amorphous InGaZnO4 (cooled at 270 K/ps), Zn atom (bonded to 5 O; to 4 O without the defect; 2.58 Å from the defect) at interstitial H (charge -1; as a hydroxyl; nearest metals Ga at 2.6 Å, Zn at 2.6 Å, Ga at 2.7 Å, Zn at 2.7 Å and In at 3.0 Å) by r²SCAN (remark: not checked against measurements; a learned potential made the glass; it may ionize in a larger cell; metals trap two of the electrons, and in HSE06 such forms are almost never as stable as charge +1; includes a lasting rearrangement of the glass; without the cell's charged background, about 0.2 eV higher per unit of positive charge; with the core hole its sign may differ) → Zn 1s binding energy shift in the initial-state approximation, relative to the Zn mean in the pristine film 0.12 eV, initial-state Zn 1s core-level shift (CLS) from the same atom's binding energy in the pristine structure 0.40 eV
In-Ga-Zn oxide (amorphous, 1:1:4 metal atomic ratio), Zn atom (bonded to 4 O; to 5 O without the defect; 3.33 Å from the defect) at an O vacancy (charge +2; the missing O was bonded to 4 Zn; nearest metals Zn at 2.0 Å, Zn at 2.1 Å, Zn at 2.2 Å, Zn at 2.8 Å and Zn at 3.3 Å) by r²SCAN (remark: not checked against measurements; a learned potential made the glass; without the cell's charged background, about 0.2 eV higher per unit of positive charge; with the core hole its sign may differ) → Zn 1s binding energy shift in the initial-state approximation, relative to the Zn mean in the pristine film 0.44 eV, initial-state Zn 1s core-level shift (CLS) from the same atom's binding energy in the pristine structure 0.17 eV
amorphous Ga-Zn-O with Ga:Zn = 1:5, Zn atom (bonded to 4 O; 3.97 Å from the defect) at an O vacancy holding two H (charge 0; as two H on metals; the missing O was bonded to 4 Zn; nearest metals Zn at 1.7 Å, Zn at 1.8 Å, Zn at 2.8 Å, Zn at 2.9 Å and Zn at 3.7 Å) by r²SCAN (remark: not checked against measurements; a learned potential made the glass; with the core hole its sign may differ) → Zn 1s binding energy shift in the initial-state approximation, relative to the Zn mean in the pristine film -0.46 eV, initial-state Zn 1s core-level shift (CLS) from the same atom's binding energy in the pristine structure 0.00 eV
amorphous In-Zn oxide (In:Zn = 1:5), Zn atom (bonded to 4 O; 3.95 Å from the defect) at an O vacancy holding one H (charge -1; as H on metal; the missing O was bonded to 4 Zn; nearest metals Zn at 1.8 Å, Zn at 1.9 Å, Zn at 2.2 Å, Zn at 2.8 Å and Zn at 3.4 Å) by r²SCAN (remark: not checked against measurements; a learned potential made the glass; it may ionize in a larger cell; metals trap two of the electrons, and in HSE06 such forms are almost never as stable as charge +1; without the cell's charged background, about 0.2 eV higher per unit of positive charge; with the core hole its sign may differ) → Zn 1s binding energy shift in the initial-state approximation, relative to the Zn mean in the pristine film 0.10 eV, initial-state Zn 1s core-level shift (CLS) from the same atom's binding energy in the pristine structure -0.11 eV
In-Ga-Zn oxide (amorphous, 1:2:1 metal atomic ratio), Zn atom (bonded to 4 O; 3.53 Å from the defect) at an O vacancy (charge 0; the missing O was bonded to 3 Ga; nearest metals Ga at 1.5 Å, Ga at 1.7 Å, Ga at 2.6 Å, Ga at 3.4 Å and Zn at 3.4 Å) by r²SCAN (remark: not checked against measurements; a learned potential made the glass; with the core hole its sign may differ) → Zn 1s binding energy shift in the initial-state approximation, relative to the Zn mean in the pristine film 0.26 eV, initial-state Zn 1s core-level shift (CLS) from the same atom's binding energy in the pristine structure 0.10 eV
amorphous In-Zn-O with In:Zn = 1:2, Zn atom (bonded to 4 O; 2.44 Å from the defect) at an O vacancy holding two H (charge +2; as one H on metal and a hydroxyl; the missing O was bonded to 2 In and 2 Zn; nearest metals Zn at 2.0 Å, In at 2.1 Å, In at 2.6 Å, Zn at 3.0 Å and Zn at 3.0 Å) by r²SCAN (remark: not checked against measurements; a learned potential made the glass; without the cell's charged background, about 0.2 eV higher per unit of positive charge; with the core hole its sign may differ) → Zn 1s binding energy shift in the initial-state approximation, relative to the Zn mean in the pristine film 0.58 eV, initial-state Zn 1s core-level shift (CLS) from the same atom's binding energy in the pristine structure 0.12 eV
In-Ga-Zn oxide (amorphous, 2:2:1 metal atomic ratio), Zn atom (bonded to 4 O; 3.45 Å from the defect) at interstitial H (charge -1; as a hydroxyl; nearest metals Ga at 2.4 Å, In at 2.6 Å, In at 2.7 Å, In at 3.2 Å and In at 3.2 Å) by r²SCAN (remark: not checked against measurements; a learned potential made the glass; metals trap two of the electrons, and in HSE06 such forms are almost never as stable as charge +1; includes a lasting rearrangement of the glass; without the cell's charged background, about 0.2 eV higher per unit of positive charge; with the core hole its sign may differ) → Zn 1s binding energy shift in the initial-state approximation, relative to the Zn mean in the pristine film -0.12 eV, initial-state Zn 1s core-level shift (CLS) from the same atom's binding energy in the pristine structure 0.08 eV
In-Ga-Zn oxide (amorphous, 1:3:6 metal atomic ratio), Zn atom (bonded to 4 O; 2.23 Å from the defect) at an O vacancy (charge +2; the missing O was bonded to 1 In and 3 Zn; nearest metals Zn at 2.2 Å, In at 2.4 Å, Zn at 2.8 Å, Ga at 3.0 Å and Zn at 3.0 Å) by r²SCAN (remark: not checked against measurements; a learned potential made the glass; without the cell's charged background, about 0.2 eV higher per unit of positive charge; with the core hole its sign may differ) → Zn 1s binding energy shift in the initial-state approximation, relative to the Zn mean in the pristine film -0.08 eV, initial-state Zn 1s core-level shift (CLS) from the same atom's binding energy in the pristine structure -0.14 eV
In-Ga-Zn oxide (amorphous, 5:1:6 metal atomic ratio), Zn atom (bonded to 4 O; 3.16 Å from the defect) at an O vacancy holding two H (charge 0; as two H on metals; the missing O was bonded to 3 In; nearest metals In at 2.0 Å, In at 2.4 Å, In at 2.5 Å, In at 2.6 Å and In at 3.1 Å) by r²SCAN (remark: not checked against measurements; a learned potential made the glass; includes a lasting rearrangement of the glass; with the core hole its sign may differ) → Zn 1s binding energy shift in the initial-state approximation, relative to the Zn mean in the pristine film -0.46 eV, initial-state Zn 1s core-level shift (CLS) from the same atom's binding energy in the pristine structure 0.07 eV
In-Ga-Zn oxide (amorphous, 4:2:3 metal atomic ratio), Zn atom (bonded to 5 O; 3.99 Å from the defect) at interstitial H (charge -1; as a hydroxyl; nearest metals Ga at 2.4 Å, Zn at 2.6 Å, Zn at 2.8 Å, In at 2.9 Å and Ga at 3.0 Å) by r²SCAN (remark: not checked against measurements; a learned potential made the glass; metals trap two of the electrons, and in HSE06 such forms are almost never as stable as charge +1; without the cell's charged background, about 0.2 eV higher per unit of positive charge; with the core hole its sign may differ) → Zn 1s binding energy shift in the initial-state approximation, relative to the Zn mean in the pristine film -0.24 eV, initial-state Zn 1s core-level shift (CLS) from the same atom's binding energy in the pristine structure 0.03 eV
amorphous Ga-Zn-O with Ga:Zn = 2:1, Zn atom (bonded to 4 O; 2.73 Å from the defect) at interstitial H (charge -1; as a hydroxyl; nearest metals Zn at 2.6 Å, Zn at 2.6 Å, Zn at 2.6 Å, Zn at 2.7 Å and Zn at 2.7 Å) by r²SCAN (remark: not checked against measurements; a learned potential made the glass; metals trap two of the electrons, and in HSE06 such forms are almost never as stable as charge +1; includes a lasting rearrangement of the glass; without the cell's charged background, about 0.2 eV higher per unit of positive charge; with the core hole its sign may differ) → Zn 1s binding energy shift in the initial-state approximation, relative to the Zn mean in the pristine film -0.20 eV, initial-state Zn 1s core-level shift (CLS) from the same atom's binding energy in the pristine structure 0.22 eV
amorphous In-Zn-O with In:Zn = 1:3, Zn atom (bonded to 4 O; 2.58 Å from the defect) at interstitial H (charge -1; as H on metal; nearest metals Zn at 1.7 Å, Zn at 1.8 Å, Zn at 2.5 Å, Zn at 2.6 Å and Zn at 3.0 Å) by r²SCAN (remark: not checked against measurements; a learned potential made the glass; usually not the lowest form at this charge; includes a lasting rearrangement of the glass; without the cell's charged background, about 0.2 eV higher per unit of positive charge; with the core hole its sign may differ) → Zn 1s binding energy shift in the initial-state approximation, relative to the Zn mean in the pristine film 0.03 eV, initial-state Zn 1s core-level shift (CLS) from the same atom's binding energy in the pristine structure 0.15 eV
In-Ga-Zn oxide (amorphous, 2:1:1 metal atomic ratio), Zn atom (bonded to 4 O; 3.91 Å from the defect) at an O vacancy holding two H (charge +2; as one H on metal and a hydroxyl; the missing O was bonded to 2 In and 2 Zn; nearest metals Zn at 1.9 Å, In at 2.2 Å, In at 2.2 Å, Zn at 2.6 Å and Zn at 3.5 Å) by r²SCAN (remark: not checked against measurements; a learned potential made the glass; without the cell's charged background, about 0.2 eV higher per unit of positive charge; with the core hole its sign may differ) → Zn 1s binding energy shift in the initial-state approximation, relative to the Zn mean in the pristine film 0.22 eV, initial-state Zn 1s core-level shift (CLS) from the same atom's binding energy in the pristine structure 0.19 eV
In-Ga-Zn oxide (amorphous, 5:1:3 metal atomic ratio), Zn atom (bonded to 5 O; to 4 O without the defect; 2.98 Å from the defect) at an O vacancy holding one H (charge +1; as H on metal; the missing O was bonded to 3 In and 1 Zn; nearest metals Zn at 1.6 Å, In at 2.1 Å, In at 2.6 Å, Zn at 3.0 Å and In at 3.0 Å) by r²SCAN (remark: not checked against measurements; a learned potential made the glass; without the cell's charged background, about 0.2 eV higher per unit of positive charge; with the core hole its sign may differ) → Zn 1s binding energy shift in the initial-state approximation, relative to the Zn mean in the pristine film -0.35 eV, initial-state Zn 1s core-level shift (CLS) from the same atom's binding energy in the pristine structure -0.48 eV
amorphous In-Zn-O with In:Zn = 1:1, Zn atom (bonded to 4 O; 2.61 Å from the defect) at an O vacancy holding two H (charge +2; as one H on metal and a hydroxyl; the missing O was bonded to 4 In; nearest metals In at 1.9 Å, In at 2.2 Å, In at 2.3 Å, In at 2.3 Å and Zn at 3.5 Å) by r²SCAN (remark: not checked against measurements; a learned potential made the glass; without the cell's charged background, about 0.2 eV higher per unit of positive charge; with the core hole its sign may differ) → Zn 1s binding energy shift in the initial-state approximation, relative to the Zn mean in the pristine film 0.19 eV, initial-state Zn 1s core-level shift (CLS) from the same atom's binding energy in the pristine structure 0.23 eV
In-Ga-Zn oxide (amorphous, 3:1:1 metal atomic ratio), Zn atom (bonded to 5 O; 3.92 Å from the defect) at an O vacancy holding two H (charge 0; as two H on metals; the missing O was bonded to 3 In; nearest metals In at 2.0 Å, In at 2.2 Å, In at 2.5 Å, Zn at 2.6 Å and In at 3.6 Å) by r²SCAN (remark: not checked against measurements; a learned potential made the glass; with the core hole its sign may differ) → Zn 1s binding energy shift in the initial-state approximation, relative to the Zn mean in the pristine film 0.15 eV, initial-state Zn 1s core-level shift (CLS) from the same atom's binding energy in the pristine structure 0.01 eV
In-Ga-Zn oxide (amorphous, 1:1:2 metal atomic ratio), Zn atom (bonded to 4 O; 3.76 Å from the defect) at interstitial H (charge +1; as a hydroxyl; nearest metals Ga at 2.4 Å, Zn at 2.5 Å, Zn at 2.6 Å, Zn at 2.8 Å and Ga at 2.9 Å) by r²SCAN (remark: not checked against measurements; a learned potential made the glass; without the cell's charged background, about 0.2 eV higher per unit of positive charge; with the core hole its sign may differ) → Zn 1s binding energy shift in the initial-state approximation, relative to the Zn mean in the pristine film 0.04 eV, initial-state Zn 1s core-level shift (CLS) from the same atom's binding energy in the pristine structure -0.12 eV
amorphous In-Ga-Zn oxide (In:Ga:Zn = 3:1:2), Zn atom (bonded to 4 O; 3.41 Å from the defect) at an O vacancy holding one H (charge +1; as H on metal; the missing O was bonded to 1 In and 3 Zn; nearest metals Zn at 2.0 Å, In at 2.1 Å, Zn at 2.4 Å, Zn at 2.5 Å and Zn at 3.4 Å) by r²SCAN (remark: not checked against measurements; a learned potential made the glass; without the cell's charged background, about 0.2 eV higher per unit of positive charge; with the core hole its sign may differ) → Zn 1s binding energy shift in the initial-state approximation, relative to the Zn mean in the pristine film 0.11 eV, initial-state Zn 1s core-level shift (CLS) from the same atom's binding energy in the pristine structure 0.00 eV